Calculated properties

compound & symmetry & case & method & remark & result \\
\hline
stannite-type Cu₂ZnGeTe₄ & - & point defect Al_Ge, 1 out of 5 & r2SCAN & - & unit-cell edge length a 6.018 Å; lattice constant c 11.98 Å; average distance from the impurity site to the 4 nearest atoms 2.631 Å; change in average atomic volume -0.448 % \\
Al₄CO₄ & Cmc2₁, No. 36 & - & HSE12 & - & calculated width of the largest electronic gap close to E_F 5.594 eV; calculated HOMO-LUMO gap 5.594 eV \\
Tl₂HgSe₂ & Pbam, No. 55 & - & r2SCAN & - & conduction-band effective mass 0.31 m₀ \\
Sc₂N & - & thin film exposing the (001) face, ~7 Å thick, outermost Sc replaced by Ti & r2SCAN & - & total magnetic moment per atom 0.48 Bohr magnetons per atom \\
Fe₂CoPd₉ & P4/mmm, No. 123 & point defect Zn_Co, 1 out of 4 & r2SCAN & doubtful: the run may have ended in a false, metastable or unconverged electronic or spin state & unit-cell edge length a 3.866 Å; lattice constant c 11.52 Å; average distance from the impurity site to the 12 nearest atoms 2.741 Å \\
(1 0 0) Pu₂Ni₂In surface & P4/mbm, No. 127 & 3.5 Å thick film & PBEsol+SOC & not the ground state & surface formation energy 1.47 J/m2 \\
LuBiO4 & P2/c & (001) surface, 10.8 Å film & r2SCAN+SOC & - & ionisation energy 7.60 eV \\
chalcopyrite MgSiAs₂ & I-42d, No. 122 & point defect Rh_Mg, 1 out of 16 & PBEsol+SOC & - & total spin moment m_s of the cell 0.990 μB; maximum site-projected spin moment 0.376 μB; maximum absolute local orbital moment 0.045 μB \\